bare AlN(10-10), Sn atom (in C4H12N2Sn; bonded to 2 N, and to N of the surface) of reacted Sn(NMe2)4 (split into C4H12N2Sn (on Al and N), C2H6N (on Al and N) and C2H6N (on Al)), coverage 0.59 per nm²; r2SCAN+rVV10 (remark: other products may be lower); min. Sn-N bond distance 2.08 Å; longest Sn–N bond length 2.48 Å; Sn–N bond length to the surface 2.28 Å; height z (z = 0 at the top heavy atom of the adsorbate-free surface) 2.3 Å